DFT results

alpha-quartz O₂Si, pair made of an Al-on-Si substitution and F at an interstitial site, charge +1, spin 1/2, about C1 symmetry, nucleus: O with 2 Si at 1.60 to 1.63 Å, 2.52 Å from the atom with the most spin; HSE06 hybrid DFT (remark: a lower, rearranged state exists; HSE06, which gave the structure, may spread the hole too far); oxygen-17 hyperfine interaction tensor eigenvalue closest to zero 4.71 MHz; oxygen-17 hyperfine interaction tensor eigenvalue with the middle absolute value 4.87 MHz; ¹⁷O HFC principal value Aii (greatest in magnitude) -47.8 MHz; core-polarisation term of the isotropic ¹⁷O HFCC 14.5 MHz
m-HfO₂, Ta-on-Hf substitution, charge -1, spin 1, about C1 symmetry, nucleus: O with 2 Hf at 2.00 to 2.07 Å and 1 Ta at 2.11 Å, 2.11 Å from the atom with the most spin; HSE06 hybrid DFT; oxygen-17 hyperfine interaction tensor eigenvalue closest to zero 0.09 MHz; oxygen-17 hyperfine interaction tensor eigenvalue with the middle absolute value 3.77 MHz; ¹⁷O HFC principal value Aii (greatest in magnitude) 6.84 MHz; core-polarisation term of the isotropic ¹⁷O HFCC 1.02 MHz